Computed values

crystal  symmetry  system  theory  remark  result
NaIn2SbTe2  I-4m2  -  TM  -  E_form -0.4 eV atom⁻¹
davemaoite (calcium metasilicate)  Pm-3m  biaxial ε_∥ = +4.5%, (110) plane  optPBE-vdW  without LO-TO splitting  ω_max(Γ) 662 cm^-1
MgYNO  Pmc21  -  DFT-HSE06  -  ρ 4.160 g/cc; average nearest-neighbor distance 2.081 Å; unit-cell edge length a 3.873 Å; lattice parameter b 6.161 Å; c-axis lattice parameter 4.793 Å; average nearest-neighbor distance at the 4-coordinate Y site 2.252 Å
ZnGeP2 (zinc germanium phosphide)  P-4m2  -  DFT-PBEsol  -  frequency of the lowest Γ-point optical mode (negative values denote imaginary frequencies) 90.81 cm^-1